Relaxed structures from a DFT study of an adatom of Bi on free-standing monolayer 1T-ZrSe2

They can include metastable forms and reference structures, such as a clean host or a free molecule. Learned potentials proposed many of the starting structures, and made any amorphous part.

A slab (BiSe72Zr36, charge -1, net moment 2 μB), relaxed in HSE06:
109
Lattice="22.7534 0 0 -11.3767 19.705 0 0 0 19" pbc="T T F"
Se 9.476 1.096 7.028
Se 13.279 1.103 7.039
Se 7.578 4.364 7.041
Se 11.385 4.377 7.029
Se -1.893 7.638 7.024
Se 1.892 7.637 7.016
Se 5.695 7.649 7.005
Se 9.489 7.659 7.019
Se 13.279 7.657 7.027
Se 17.061 7.653 7.034
Se -3.796 10.946 7.002
Se 0.002 10.938 6.983
Se 3.797 10.945 6.984
Se 7.599 10.951 7.003
Se 11.386 10.963 7.036
Se 15.165 10.953 7.021
Se -5.697 14.246 7.029
Se -1.9 14.235 6.995
Se 1.904 14.234 6.985
Se 5.706 14.249 7.015
Se -3.806 17.518 7.032
Se -0.001 17.52 7.006
Se 3.812 17.525 7.026
Se 5.666 1.086 7.084
Se 17.074 1.113 7.082
Se -0.001 4.326 7.116
Se 3.802 4.351 7.059
Se 15.187 4.368 7.07
Se 18.944 4.36 7.077
Se 9.504 14.246 7.059
Se 13.269 14.261 7.078
Se -7.602 17.528 7.09
Se 7.622 17.541 7.099
Se 1.799 1.025 7.257
Se 20.957 1.037 7.296
Se 11.39 17.643 7.253
Zr 1.906 9.846 8.549
Zr 5.7 9.851 8.548
Zr 0.006 13.133 8.541
Zr 11.373 -0.001 8.578
Zr 1.961 3.272 8.638
Zr 5.713 3.282 8.645
Zr 9.49 3.286 8.597
Zr 13.267 3.285 8.61
Zr 20.784 3.317 8.649
Zr -3.794 6.587 8.611
Zr 0.013 6.557 8.613
Zr 3.795 6.569 8.593
Zr 7.589 6.569 8.577
Zr 11.377 6.568 8.596
Zr 15.165 6.572 8.607
Zr -1.888 9.847 8.553
Zr 13.275 9.847 8.591
Zr -5.69 9.857 8.571
Zr 9.481 9.851 8.572
Zr -7.58 13.142 8.599
Zr -3.789 13.134 8.565
Zr 3.802 13.129 8.551
Zr 7.591 13.146 8.589
Zr 11.386 13.126 8.635
Zr -5.691 16.423 8.621
Zr -1.893 16.419 8.569
Zr 1.903 16.416 8.557
Zr 5.703 16.412 8.613
Zr 9.52 16.402 8.641
Zr -3.791 19.699 8.604
Zr 3.779 19.695 8.612
Zr 3.794 0.001 8.682
Zr 18.908 0.026 8.654
Zr 17.035 3.296 8.695
Zr -9.483 16.423 8.68
Zr 0.003 0.003 9.096
Se -3.783 8.783 10.146
Se 0.009 8.78 10.13
Se 3.797 8.778 10.126
Se 7.582 8.762 10.133
Se -5.665 12.035 10.141
Se -1.881 12.04 10.115
Se 1.898 12.04 10.106
Se 5.674 12.028 10.125
Se -3.765 15.309 10.143
Se 0.008 15.311 10.118
Se 3.777 15.306 10.131
Se -1.879 18.591 10.147
Se 3.833 2.208 10.242
Se 7.61 2.179 10.183
Se 11.376 2.174 10.16
Se 15.14 2.176 10.207
Se -1.911 5.533 10.193
Se 1.928 5.529 10.188
Se 5.704 5.492 10.163
Se 9.482 5.475 10.157
Se 13.269 5.476 10.167
Se 17.059 5.503 10.203
Se 11.376 8.759 10.153
Se 15.18 8.768 10.154
Se 9.473 12.024 10.158
Se 13.291 12.027 10.173
Se -7.543 15.29 10.202
Se 7.549 15.275 10.187
Se 11.38 15.284 10.236
Se -5.636 18.591 10.205
Se 1.88 18.587 10.15
Se 5.631 18.589 10.195
Se 18.952 2.192 10.257
Se -9.304 18.508 10.35
Se 0.022 2.518 10.386
Se 9.215 18.434 10.386
Bi 22.173 0.405 12.017
